Calculated properties

## transition state in the aqueous cleavage of the Nb-O bond of NbO(OH)2-ONbO(OH)2 (a cluster model of Nb2O5) by OH⁻, 3 further explicit waters, etchant at 1 mol/L, hydrolysis; at this point: Nb-O breaks
ωB97M-V/SMD//B3LYP-D4 results
Nb-O Wiberg bond order (bond to the leaving group): 0.05
intrinsic atomic orbital charge on the central Nb: 1.82 e
intrinsic atomic orbital charge on the leaving O: -0.83 e